First-principles data

r²SCAN+rVV10 gives K2CuCl3 [Pnma] a K0 of 25 GPa. r²SCAN+D4 predicts that HgK₂O₂ [I4/mmm, No. 139] has a K0 of 35 GPa. r²SCAN predicts that W₂TaSi [P4/nmm, No. 129] has a K0 of 255 GPa. r²SCAN gives EuNdON [P4/mmm, No. 123] a K0 of 128 GPa.